[r2SCAN-L] Be4S3O (P-43m): calculated band gap = 2.93 eV